{"compound": "Hf₅C₄N", "space_group": "Immm", "system": "(010) surface plane, film 4.6 angstroms in thickness", "method": "optPBE-vdW", "workfunction [eV]": 3.02}
{"compound": "intermetallic YZr₃", "space_group": "P6₃/mmc", "system": "(0001) surface plane, film 7.8 angstroms in thickness", "method": "r²SCAN", "workfunction [eV]": 3.99}
{"compound": "W₃CrCN₃", "space_group": "P3m1", "system": "Hᵢ⁰, 32-atom simulation cell", "method": "r²SCAN", "electronic density of states near the Fermi level (within about 0.4 eV) [states/eV per atom]": 0.523}
{"compound": "Mg4NbPd5", "space_group": "P4/mmm", "system": "neutral Nb vacancy, 40-atom cell, from the pure elements", "method": "GGA-PBEsol", "formation energy [eV]": 2.20}
{"compound": "intermetallic Ti₅Pt", "space_group": "P2/m", "method": "WC", "theoretical band-gap energy [eV]": 0.00}
{"compound": "intermetallic Ti₅Al", "space_group": "Cmmm", "method": "r2SCAN+D3(BJ)", "volume per atom [Å3/atom]": 16.5}
{"compound": "intermetallic HfZr₆In", "space_group": "P4/mmm", "system": "V_Zr⁰ (next to 4 In and 8 Zr), 32 atoms per supercell, pure elements as reference", "method": "PET-OMAD-S (machine-learned potential)", "formation energy [eV]": 1.67}
{"compound": "intermetallic ScRu₂RhGa₄", "space_group": "R-3m", "system": "Si_Ga (next to 6 Ga, 3 Rh, 4 Ru and 1 Sc), 1 of 16 replaced", "method": "HSE12s", "electronic density of states near the Fermi level (within about 0.4 eV) [states/eV per atom]": 0.243}